Simulation summary

At the ωB97X-D3(BJ) level, gaseous ScCp2(SH) (name: bis(cyclopentadienyl)(sulfanyl)scandium) shows a shortest Sc-C distance (center to ligand) of 2.430 Å, a longest Sc-C distance (center to ligand) of 2.452 Å, a Sc-S distance of 2.430 Å, a Cp-Sc-Cp angle of 137 degrees, a smallest Cp-Sc-S angle of 108 degrees and a largest Cp-Sc-S angle of 114 degrees.

According to ωB97X-D3(BJ), gaseous ScEt2(NH2)⁻ (doublet, rearranged, anion of: amidodiethylscandium) has a shortest Sc-C distance of 2.246 Å and a Sc-N distance of 2.038 Å.